DFT results

With LAK on r2SCAN geometries, we obtain for an O atom (bonded to 1 In and 2 Ga at 1.88 to 2.18 Å) in underdense amorphous InGaZnO₄ of density 5.53 g/cm³ (no defects, quench #6) (remark: such values missed their lab check; a learned potential made the glass) a ¹⁷O C_Q of 3.79 MHz.